Task: estimate the ωB97X-D3(BJ) result for gaseous GeMe(CF3)⁻ (doublet, anion of: methyl(trifluoromethyl)germanium).
Answer: shortest Ge-C distance (center to ligand) 2.038 Å, longest Ge-C distance (center to ligand) 2.088 Å and C-Ge-C angle 91 degrees